polar orthorhombic HfO2 (space group 29) with cation-site Er at 6.25% and compensating O vacancies on 1.56% of the O sublattice, biaxially strained (0%) (001) film, single Hf30Er2O63 SQS, coherent polarization reversal by exchange of the polar and nonpolar spacer layers
functional: r2SCAN+rVV10
remark: this method missed its lab check; real films switch at far lower fields
intrinsic coercive field from the path's steepest slope (forward): 14.5 MV/cm
intrinsic coercive field from the path's steepest slope (backward): 10.9 MV/cm

polar orthorhombic ZrO2 (space group Pca2_1) with 6.25% of the cations replaced by La and 6.25% by Nb, (001) film with ε_xx = ε_yy = +2% in the film plane, one Zr28La2Nb2O64 SQS supercell, homogeneous reversal via space group Pbcm, O atoms traversing the cation planes
functional: DFT (r2SCAN)
remark: the same calculation in r2SCAN+rVV10 missed its lab check; real films switch at far lower fields
intrinsic coercive field from the path's steepest slope (forward): 14.5 MV/cm
intrinsic coercive field from the path's steepest slope (backward): 14.1 MV/cm